compound & space group & system & functional & remark & surface energy per unit area [J m⁻²] \\
\hline
HfFe4Ge2 & P42/mnm & (100) surface, 6.9 Å film & SevenNet-l3i5 (machine-learned potential) & - & 1.37 \\
MoRh2Zn & P4/mmm & (110) surface, 5.9 Å film & HSEsol & doubtful: it includes the strain energy of another functional's geometry & 2.72 \\
BaRhIrSn2 & P4/nmm & (100) surface, 4.6 Å film & SevenNet-0 (machine-learned potential) & - & 0.58 \\
MgCuAs & P3m1 & (11-20) surface, 4.1 Å film & r2SCAN+D3(BJ)-ATM & - & 0.96 \\
Fe3Pt4Ni2 & C2/m & (001) surface, 7.6 Å film & r2SCAN+rVV10 & doubtful: it includes the strain energy of another functional's geometry & 2.48 \\
Se$_{4}$Ti$_{3}$ & C2/m & (010) facet, 8.7-Å-thick slab & optPBE-vdW & doubtful: it includes the strain energy of another functional's geometry & 0.84 \\
Rh4PdAl5 & P4/mmm & (110) surface, 6.3 Å film & HSE06 & doubtful: it includes the strain energy of another functional's geometry & 1.97 \\
BiPSc$_{2}$ & R$\bar{3}$m & (11$\bar{2}$0) facet, 5.7-Å-thick slab & PBEsol & - & 1.33 \\
IrNiSi & P4/nmm & (100) surface, 12.2 Å film & PBEsol & - & 2.37 \\
Ag$_{2}$LaSi$_{2}$ & I4/mmm & (100) facet, 6.4-Å-thick slab & LDA & - & 1.57 \\
Ag$_{3}$Al$_{4}$ & R$\bar{3}$m & (10$\bar{1}$1) facet, 7.6-Å-thick slab & MACE-MPA-0 (machine-learned potential) & - & 0.81 \\
Fe$_{4}$Mn & Fmmm & (001) facet, 9.9-Å-thick slab & PBEsol & - & 2.90 \\
Al$_{2}$BaTe$_{4}$ & P4/nbm & (100) facet, 16.9-Å-thick slab & r²SCAN & - & 0.21 \\
Al$_{4}$PdSi & I4$_{1}$/amd & (110) facet, 8.4-Å-thick slab & PBEsol & - & 1.18 \\
Cu$_{2}$Si$_{2}$Y & I4/mmm & (100) facet, 5.9-Å-thick slab & PET-OMAD-S (machine-learned potential) & - & 1.68 \\
In$_{4}$NiPt$_{2}$ & R$\bar{3}$m & (10$\bar{1}$1) facet, 10.9-Å-thick slab & BEEF-vdW & doubtful: it includes the strain energy of another functional's geometry & 0.71 \\